First-principles data

Cs3Br2Cl [Cmcm] by HSE06 (remark: doubtful: it includes the strain energy of another functional's geometry) -> ΔE_mix vs. P63/mmc CsCl and P63/mmc CsBr 3.310 meV atom⁻¹